[r2SCAN] molybdenum (Mo) [Im-3m, cubic], migration of the C interstitial, rate-limiting transition state for 3D diffusion, C adjacent to 4 Mo (remark: rough, from a coarse k-mesh): relaxation volume = 9.2 Å³
[r2SCAN] 4H-silicon carbide, substitutional Ca impurity at the Si site (Ca_Si), minimum-energy configuration at every charge state (remark: not checked against measurements): relaxation volume (charge -1, Fermi level at the valence band top) = 14.0 Å³, relaxation volume (charge -1, Fermi level at the conduction band bottom) = 13.6 Å³, slope of the formation energy with tensile biaxial strain in the (001) plane (charge -1, Fermi level at the valence band top) = -373 meV/%, slope of the formation energy with tensile strain under uniaxial stress along [100] (charge -1, Fermi level at the valence band top, minimum over orientations) = -151 meV/%, slope of the formation energy with tensile strain under uniaxial stress along [100] (charge -1, Fermi level at the valence band top, maximum over orientations) = -148 meV/%
[HSE06] hexagonal lanthanum oxide [P-3m1, trigonal], oxygen–lanthanum divacancy (V_O–V_La), minimum-energy configuration at every charge state (remark: not checked against measurements): relaxation volume (charge -2, Fermi level at the valence band top) = 9.1 Å³, relaxation volume (charge -2, Fermi level at the conduction band bottom) = 7.4 Å³
[HSE06] diamond cubic silicon [Fd-3m, cubic], As interstitial defect (As_i), minimum-energy configuration at every charge state: relaxation volume (charge -1, Fermi level at the valence band top) = 18.0 Å³, relaxation volume (charge -1, Fermi level at the conduction band bottom) = 20.9 Å³, slope of the formation energy with tensile biaxial strain in the (001) plane (charge -1, Fermi level at the valence band top) = -138 meV/%, slope of the formation energy with tensile strain under uniaxial stress along [110] (charge -1, Fermi level at the valence band top, minimum over orientations) = -141 meV/%, slope of the formation energy with tensile strain under uniaxial stress along [110] (charge -1, Fermi level at the valence band top, maximum over orientations) = 12 meV/%
[HSE06] hafnon (hafnium silicate), substitutional Sn impurity at the Hf site (Sn_Hf), minimum-energy configuration at every charge state (remark: not checked against measurements): relaxation volume (charge 0) = -1.4 Å³, slope of the formation energy with tensile biaxial strain in the (001) plane (charge 0) = 57 meV/%, slope of the formation energy with tensile strain under uniaxial stress along [100] (charge 0) = 27 meV/%
[DD-r2SCAN] zinc-blende gallium phosphide [F-43m, cubic], substitutional Cu impurity at the Ga site (Cu_Ga), minimum-energy configuration at every charge state (remark: not checked against measurements): relaxation volume (charge 0) = -4.9 Å³, slope of the formation energy with tensile biaxial strain in the (001) plane (charge 0, minimum over orientations) = -1 meV/%, slope of the formation energy with tensile biaxial strain in the (001) plane (charge 0, maximum over orientations) = 48 meV/%, slope of the formation energy with tensile strain under uniaxial stress along [110] (charge 0, minimum over orientations) = -35 meV/%, slope of the formation energy with tensile strain under uniaxial stress along [110] (charge 0, maximum over orientations) = 34 meV/%
[DD-r2SCAN] IGZO (InGaZnO4) [P2/m, monoclinic], vacancy–Si defect pair (V_O–Si_Ga), cation-ordered structure, lowest-energy configuration for each charge state (remark: the pair may not be bound; not checked against measurements): relaxation volume (charge +3, Fermi level at the valence band top) = 7.9 Å³, relaxation volume (charge +3, Fermi level at the conduction band bottom) = 18.9 Å³, slope of the formation energy with tensile biaxial strain in the (001) plane (charge +3, Fermi level at the valence band top) = 225 meV/%, slope of the formation energy with tensile strain under uniaxial stress along [100] (charge +3, Fermi level at the valence band top) = 9 meV/%
[HSE06] wurtzite zinc oxide [P6_3mc, hexagonal], vacancy–Li defect pair (V_Zn–Li_Zn), minimum-energy configuration at every charge state (remark: the pair may not be bound; an unsure charge correction; not checked against measurements): relaxation volume (charge -3, Fermi level at the valence band top) = 1.6 Å³, relaxation volume (charge -3, Fermi level at the conduction band bottom) = -6.2 Å³